Computed values

tetragonal BaZn₄Sn₃ in P4/mmm, tetragonal
functional: r²SCAN
permittivity at 633 nm (ε1): -0.27
permittivity at 633 nm (ε2): 20

monoclinic Y₂Ni₂Ir in C2/c, monoclinic
functional: r²SCAN
field gradient Vzz (Y): -3.14 ×10²¹ V/m²
field gradient's asymmetry (Y): 0.72
field gradient Vzz (Ni): 3.46 ×10²¹ V/m²
field gradient's asymmetry (Ni): 0.24
quadrupole coupling size (Ni): 13.6 MHz
highest NQR line (Ni): 6.85 MHz